[HSE06-D3(BJ) on r2SCAN+rVV10 geometries] bilayer of GaSe-type GaInS2 (S-Ga-In-S from the bottom) on HfSe2 midway between AbC AccA and AbC BaaB stacking, stacking sequence read from the bottom up, capital letters denote anions, lattice-matched by strain (remark: not checked against measurements; sensitive to the layer spacing, which this method didn't relax): energy relative to AbC AccA stacking = 27.11 meV per unit cell